Compound, Space group, System, Theory, Result
lithium antimonate, #148, -, evGW0, computed energy gap 5.82 eV
Sr3PO4N, #42, compare: mixture, DFT-PBEsol, V0 (PBEsol) 14.01 A^3/atom; E_form at the PBEsol level -2.538 eV atom⁻¹